Simulation summary

TiNF [Imma] by r2SCAN+rVV10 → average volume per atom 12 A^3/atom
MoSBr [F-43m] by r2SCAN with spin-orbit coupling → r²SCAN spin-splitting energy ΔE at the VBM 106 meV, spin splitting at the bottom of the conduction band with the r2SCAN meta-GGA 0.000 meV, αR (CBM, r2SCAN) 0.00 eV Å, valley splitting at the valence band maximum (r2SCAN) 106 meV